DFT (r2SCAN) gives Cl incorporated on the Se sublattice (Cl_Se) (site 2 of 3) in BiY6Se5 (C2/m) (1 in every 15 substituted) a lattice constant a of 7.162 Å, a lattice constant b of 12.43 Å, a lattice constant c of 7.214 Å, a mean distance from the doped site to its 6 nearest neighbours of 3.127 Å and a change in volume per atom of 0.225 %.
DFT (r2SCAN) gives Cd incorporated on the Ag sublattice (Cd_Ag) in Ag2GeS2Te (Imm2) (with 10% cadmium) a lattice constant a of 4.295 Å, a lattice constant b of 11.95 Å, a lattice constant c of 5.976 Å, a mean distance from the doped site to its 4 nearest neighbours of 2.637 Å and a change in volume per atom of 1.110 %.
DFT (r2SCAN) predicts that tetragonal rutile VO2 has a lattice constant a of 4.540 Å and a lattice constant c of 2.829 Å. In experiments on it, a = 4.55, c = 2.86 Å (rutile, high-temperature phase, above 68 C).
DFT (r2SCAN) predicts that Bi incorporated on the Ti sublattice (Bi_Ti) in MoSi2-type PdTi2 (I4/mmm) (with 10% bismuth) has a lattice constant a of 3.125 Å, a lattice constant c of 10.14 Å, a mean distance from the doped site to its 14 nearest neighbours of 3.034 Å and a change in volume per atom of 3.632 %.
DFT (r2SCAN) gives Br incorporated on the N sublattice (Br_N) in wurtzite AlN (1 in every 36 substituted) a lattice constant a of 3.129 Å, a lattice constant c of 5.045 Å, a mean distance from the doped site to its 4 nearest neighbours of 2.453 Å and a change in volume per atom of 2.809 %.
DFT (PBEsol) predicts that Sm substituting for La (site 2 of 4) in LaP2 (Cc) (1 in 8) has a lattice constant a of 12.35 Å, a lattice constant b of 13.77 Å, a lattice constant c of 8.709 Å, a mean distance from the doped site to its 9 nearest neighbours of 2.980 Å and a change in volume per atom of -0.832 %.
DFT (r2SCAN) predicts that WTa7 (Cmmm) has a lattice constant a of 6.582 Å, a lattice constant b of 13.18 Å, a lattice constant c of 3.284 Å, a density of 16.91 g/cm³, a mean distance to the nearest neighbour of 2.828 Å and a mean distance from W to its 8 nearest neighbours of 2.806 Å.
DFT (r2SCAN) predicts that Co substituting for Fe (next to 8 Fe) in Fe3Ir (Fm-3m) (1 in 24) has a lattice constant a of 5.880 Å, a mean distance from the doped site to its 8 nearest neighbours of 2.538 Å and a change in volume per atom of -0.023 %.